Q: What does r²SCAN give for AgHgInTe₃ [Cm]?
A: The mean bond length between the Hg site and its 4 nearest neighbours is 2.853 angstrom.

Q: What does GGA-PBEsol give for CrHgTe₄ [P2/m]?
A: The mean bond length between the Hg site and its 4 nearest neighbours is 2.875 angstrom.

Q: What does r²SCAN give for Mg2Hg5S5Se2 [Cm]?
A: The mean bond length between the Hg site and its 4 nearest neighbours is 2.605 angstrom.

Q: What does GGA-PBEsol give for Mg2Hg4Se4TeS [Cm]?
A: The mean bond length between the Hg site and its 4 nearest neighbours is 2.668 angstrom.

Task: estimate the GGA-PBEsol result for Hg₃Zn₂Te₅ [Cm].
Answer: mean bond length between the Hg site and its 4 nearest neighbours 2.810 angstrom

Q: What does r²SCAN give for Hg₃SnPb₂As₃Sb₃ [Cm]?
A: The mean bond length between the Hg site and its 4 nearest neighbours is 2.741 angstrom.

Q: What does r²SCAN give for Sr₂Hg₂As₃ [C2/m]?
A: The mean bond length between the Hg site and its 4 nearest neighbours is 2.800 angstrom.